First-principles data

reaction MoCp2* + H* → Mo(Cp)* + CpH* on Mo(321) by RPBE//rev-vdW-DF2 (remark: the saddle is only one stage's, and another may be higher; the barrier may be far too high, as the path may not begin at the reactant's lowest pose; DFT didn't follow the whole path; the saddle is mainly another motion than the bond's breaking) → activation barrier from the separately adsorbed reactants 1.41 eV
the reaction Ru(CH2CHCHCH2)(CO)3* + O* → Ru(CO)3* + CH2CHCHCH2O* on Ru(0001) by rev-vdW-DF2 (remark: this method missed its lab check; the saddle is only one stage's, and another may be higher; a much lower path may exist; DFT didn't follow the whole path) → activation barrier from the separately adsorbed reactants 2.70 eV